Crystal & Symmetry & Theory & Density [g/cm3] & Energy relative to competing phases [meV atom⁻¹] & E_coh [eV atom⁻¹] & D(EF) [per eV per atom] \\
\hline
Hf4TaBC4 & I4/m & r2SCAN & 12.79 & 81 & 7.97 & 0.15 \\